Calculated properties

At the r²SCAN level, CMn₃Rh (Pm3̄m, #221) shows a net spin moment of 0.00 μB/atom.